{"formula": "bixbyite In2O3", "sg": "Ia-3", "case": "N on O's site next to a vacancy of In, charge +1, spin 1/2, on the In site with 6 O at a mean 2.19 Å, about C1 symmetry, nucleus: In with 6 O at 2.11 to 2.39 Å, 3.55 Å from the atom with the most spin", "xc": "DD-PBE0 on HSE06 geometries", "remark": "this charge is never the stable one; the isotropic part lacks core polarization", "¹¹⁵In isotropic hyperfine constant [MHz]": 15.2, "axial hyperfine parameter b for indium-115 (with A∥ = a + 2b) [MHz]": 1.50}
{"formula": "indium phosphide", "case": "(Cd_In + C_P) complex, charge -1, spin 1/2, about C3v symmetry, nucleus: In with 4 P at 2.55 to 2.56 Å, 4.68 Å from the atom with the most spin, mean of 3 alike", "xc": "PBEsol on HSE06 geometries", "remark": "the isotropic part lacks core polarization", "¹¹⁵In isotropic hyperfine constant [MHz]": -15.8, "axial hyperfine parameter b for indium-115 (with A∥ = a + 2b) [MHz]": -0.45}
{"formula": "IGZO", "sg": "#10", "case": "(Li_Zn + Ga_Zn) complex, Ga and Zn ordered in rows, charge +1, spin 1/2, about C1 symmetry, nucleus: In with 6 O at 2.15 to 2.26 Å, 3.11 Å from the atom with the most spin", "xc": "HSE06", "remark": "the isotropic part lacks core polarization", "¹¹⁵In isotropic hyperfine constant [MHz]": -15.8, "axial hyperfine parameter b for indium-115 (with A∥ = a + 2b) [MHz]": -0.54}
{"formula": "monoclinic HfO2", "sg": "P21/c", "case": "In on Hf's site next to Ti on Hf's site, charge 0, spin 1/2, about C1 symmetry, nucleus: In with 7 O at 2.10 to 2.40 Å, part of the defect, 2.34 Å from the atom with the most spin", "xc": "PBEsol on HSE06 geometries", "remark": "a lower, rearranged state exists; the isotropic part lacks core polarization", "¹¹⁵In isotropic hyperfine constant [MHz]": -53.2, "axial hyperfine parameter b for indium-115 (with A∥ = a + 2b) [MHz]": -0.91}